Computed values

Co at the Σ27 (115)[1-10] symmetric tilt grain boundary in fcc Cu, substituting for Cu 1.4 Å from the boundary plane, one solute atom per 1.00 nm² | DFT-r2SCAN (remark: this method missed its lab check) | solute binding energy relative to a substitutional site in bulk Cu, negative if bound 0.07 eV